Within r2SCAN+U, CrMnY2O6 [P2_1/c] is found to have a maximum spin polarization of the current over all directions of 0.0 %, a largest altermagnetic band splitting of 0.00 eV, an average altermagnetic spin splitting of 0.000 eV and an energy of the lowest non-altermagnetic order relative to the lowest altermagnetic order of -31.5 meV per magnetic atom. Within r2SCAN meta-GGA, CuMnO(PO4) [C2/c] is found to have a maximum spin polarization of the current over all directions of 0.0 %, a largest altermagnetic band splitting of 0.00 eV, an average altermagnetic spin splitting of 0.000 eV and an energy of the lowest non-altermagnetic order relative to the lowest altermagnetic order of -0.9 meV per magnetic atom. Ba2NiH5 [Pmn21] was studied in r2SCAN meta-GGA, where its maximum spin polarization of the current over all directions equals 0.0 %, its largest altermagnetic band splitting equals 0.00 eV, its average altermagnetic spin splitting equals 0.000 eV and its energy of the lowest non-altermagnetic order relative to the lowest altermagnetic order equals -7.6 meV per magnetic atom. Within r2SCAN meta-GGA, ThCrSe3 [Pnma] is found to have a maximum spin polarization of the current over all directions of 0.0 %, a largest altermagnetic band splitting of 0.00 eV, an average altermagnetic spin splitting of 0.000 eV and an energy of the lowest non-altermagnetic order relative to the lowest altermagnetic order of -13.5 meV per magnetic atom. Within r2SCAN+rVV10, CsCr2F6 [Imma] is found to have a maximum spin polarization of the current over all directions of 0.0 %, a largest altermagnetic band splitting of 0.00 eV, an average altermagnetic spin splitting of 0.000 eV and an energy of the lowest non-altermagnetic order relative to the lowest altermagnetic order of -23.3 meV per magnetic atom. Within r2SCAN+U, CrNa2Cl4 [P2_1/c] is found to have a maximum spin polarization of the current over all directions of 0.0 %, a largest altermagnetic band splitting of 0.00 eV, an average altermagnetic spin splitting of 0.000 eV and an energy of the lowest non-altermagnetic order relative to the lowest altermagnetic order of -1.9 meV per magnetic atom. Within r2SCAN+U, ZnFe3O10P2 [P2_1/c] is found to have a maximum spin polarization of the current over all directions of 0.0 %, a largest altermagnetic band splitting of 0.00 eV, an average altermagnetic spin splitting of 0.000 eV and an energy of the lowest non-altermagnetic order relative to the lowest altermagnetic order of -6.7 meV per magnetic atom. Within r2SCAN meta-GGA, Cu2Li2GeO5 [C2] is found to have a maximum spin polarization of the current over all directions of 0.0 %, a largest altermagnetic band splitting of 0.00 eV, an average altermagnetic spin splitting of 0.000 eV and an energy of the lowest non-altermagnetic order relative to the lowest altermagnetic order of -18.0 meV per magnetic atom. Within r2SCAN meta-GGA, InFeSr2O5 [Ima2] is found to have a maximum spin polarization of the current over all directions of 0.0 %, a largest altermagnetic band splitting of 0.00 eV, an average altermagnetic spin splitting of 0.000 eV and an energy of the lowest non-altermagnetic order relative to the lowest altermagnetic order of -0.2 meV per magnetic atom. TiCrF5 [C2/c] was studied in r2SCAN+rVV10, where its maximum spin polarization of the current over all directions equals 0.0 %, its largest altermagnetic band splitting equals 0.00 eV, its average altermagnetic spin splitting equals 0.000 eV and its energy of the lowest non-altermagnetic order relative to the lowest altermagnetic order equals -5.9 meV per magnetic atom. Within r2SCAN meta-GGA, FeCuCa2O3S [P4/nmm] is found to have a maximum spin polarization of the current over all directions of 0.0 %, a largest altermagnetic band splitting of 0.00 eV and an average altermagnetic spin splitting of 0.000 eV. NbI3 [Cc] was studied in r2SCAN+rVV10, where its maximum spin polarization of the current over all directions equals 0.0 %, its largest altermagnetic band splitting equals 0.00 eV, its average altermagnetic spin splitting equals 0.000 eV and its energy of the lowest non-altermagnetic order relative to the lowest altermagnetic order equals -3.8 meV per magnetic atom. trirutile V2LiF6 was studied in r2SCAN+U, where its maximum spin polarization of the current over all directions equals 0.0 %, its largest altermagnetic band splitting equals 0.00 eV, its average altermagnetic spin splitting equals 0.000 eV and its energy of the lowest non-altermagnetic order relative to the lowest altermagnetic order equals -44.7 meV per magnetic atom. FeOHCl [Cmc2_1] was studied in r2SCAN meta-GGA, where its maximum spin polarization of the current over all directions equals 0.0 %, its largest altermagnetic band splitting equals 0.00 eV, its average altermagnetic spin splitting equals 0.000 eV and its energy of the lowest non-altermagnetic order relative to the lowest altermagnetic order equals -163.5 meV per magnetic atom. Within r2SCAN+U, Cr2BO3F3 [P2/c] is found to have a maximum spin polarization of the current over all directions of 0.0 %, a largest altermagnetic band splitting of 0.00 eV, an average altermagnetic spin splitting of 0.000 eV and an energy of the lowest non-altermagnetic order relative to the lowest altermagnetic order of -1.3 meV per magnetic atom. DyMnO3 [Pnma] was studied in r2SCAN+U, where its maximum spin polarization of the current over all directions equals 0.0 %, its largest altermagnetic band splitting equals 0.00 eV, its average altermagnetic spin splitting equals 0.000 eV and its energy of the lowest non-altermagnetic order relative to the lowest altermagnetic order equals -4.3 meV per magnetic atom. Within r2SCAN+U, FeRb2O4 [Pnma] is found to have a maximum spin polarization of the current over all directions of 0.0 %, a largest altermagnetic band splitting of 0.00 eV, an average altermagnetic spin splitting of 0.000 eV and an energy of the lowest non-altermagnetic order relative to the lowest altermagnetic order of -0.7 meV per magnetic atom. Within r2SCAN meta-GGA, OsRh2LiO6 [Pmn2_1] is found to have a maximum spin polarization of the current over all directions of 0.0 %, a largest altermagnetic band splitting of 0.00 eV, an average altermagnetic spin splitting of 0.000 eV and an energy of the lowest non-altermagnetic order relative to the lowest altermagnetic order of -11.5 meV per magnetic atom. MnCoF6 [P2/c] was studied in r2SCAN+U, where its maximum spin polarization of the current over all directions equals 0.0 %, its largest altermagnetic band splitting equals 0.00 eV, its average altermagnetic spin splitting equals 0.000 eV and its energy of the lowest non-altermagnetic order relative to the lowest altermagnetic order equals -7.0 meV per magnetic atom. Within r2SCAN meta-GGA, double perovskite RuLa2LiO6 is found to have a maximum spin polarization of the current over all directions of 0.0 %, a largest altermagnetic band splitting of 0.00 eV, an average altermagnetic spin splitting of 0.000 eV and an energy of the lowest non-altermagnetic order relative to the lowest altermagnetic order of -2.0 meV per magnetic atom. MnCoNa2O4 [P2/m] was studied in r2SCAN meta-GGA, where its maximum spin polarization of the current over all directions equals 0.0 %, its largest altermagnetic band splitting equals 0.00 eV and its average altermagnetic spin splitting equals 0.000 eV. Within r2SCAN meta-GGA, ReNiO4 [P2_1/c] is found to have a maximum spin polarization of the current over all directions of 0.0 %, a largest altermagnetic band splitting of 0.00 eV, an average altermagnetic spin splitting of 0.000 eV and an energy of the lowest non-altermagnetic order relative to the lowest altermagnetic order of -29.5 meV per magnetic atom. Within r2SCAN+U, NiFeO(AsO4) [C2/m] is found to have a maximum spin polarization of the current over all directions of 0.0 %, a largest altermagnetic band splitting of 0.00 eV, an average altermagnetic spin splitting of 0.000 eV and an energy of the lowest non-altermagnetic order relative to the lowest altermagnetic order of -23.7 meV per magnetic atom. Within r2SCAN+U, CrK2Cl4F2 [C2/m] is found to have a maximum spin polarization of the current over all directions of 0.0 %, a largest altermagnetic band splitting of 0.00 eV and an average altermagnetic spin splitting of 0.000 eV. Within r2SCAN meta-GGA, Mn2OSe [Pna2_1] is found to have a maximum spin polarization of the current over all directions of 0.0 %, a largest altermagnetic band splitting of 0.00 eV, an average altermagnetic spin splitting of 0.000 eV and an energy of the lowest non-altermagnetic order relative to the lowest altermagnetic order of -28.1 meV per magnetic atom. Within r2SCAN+U, WOCl2 [P42/mcm] is found to have a maximum spin polarization of the current over all directions of 0.0 %, a largest altermagnetic band splitting of 0.00 eV, an average altermagnetic spin splitting of 0.000 eV and an energy of the lowest non-altermagnetic order relative to the lowest altermagnetic order of 0.0 meV per magnetic atom. CoK2Cl2F4 [C2/m] was studied in r2SCAN+U, where its maximum spin polarization of the current over all directions equals 0.0 %, its largest altermagnetic band splitting equals 0.00 eV and its average altermagnetic spin splitting equals 0.000 eV. Ag2CoI4 [I-42m] was studied in r2SCAN+U+rVV10, where its maximum spin polarization of the current over all directions equals 0.0 %, its largest altermagnetic band splitting equals 0.00 eV and its average altermagnetic spin splitting equals 0.000 eV. Cu3O4 [P2_1/c] was studied in r2SCAN meta-GGA, where its maximum spin polarization of the current over all directions equals 0.0 %, its largest altermagnetic band splitting equals 0.00 eV and its average altermagnetic spin splitting equals 0.000 eV. spinel Fe2GeO4 was studied in r2SCAN+U, where its maximum spin polarization of the current over all directions equals 0.0 %, its largest altermagnetic band splitting equals 0.00 eV, its average altermagnetic spin splitting equals 0.000 eV and its energy of the lowest non-altermagnetic order relative to the lowest altermagnetic order equals -5.9 meV per magnetic atom. VCsI3 [P6_3/mmc] was studied in r2SCAN+rVV10, where its maximum spin polarization of the current over all directions equals 0.0 %, its largest altermagnetic band splitting equals 0.00 eV, its average altermagnetic spin splitting equals 0.000 eV and its energy of the lowest non-altermagnetic order relative to the lowest altermagnetic order equals -1.4 meV per magnetic atom. Fe(SO4)F [C2/c] was studied in r2SCAN+U, where its maximum spin polarization of the current over all directions equals 0.0 %, its largest altermagnetic band splitting equals 0.00 eV, its average altermagnetic spin splitting equals 0.000 eV and its energy of the lowest non-altermagnetic order relative to the lowest altermagnetic order equals -5.1 meV per magnetic atom.